First-principles data

crystal; symmetry; case; method; formation enthalpy [eV]
PdSnS; Pca2_1, no. 29; neutral Sn self-interstitial, 24-atom cell, μi = μi(pure element); r2SCAN; 4.3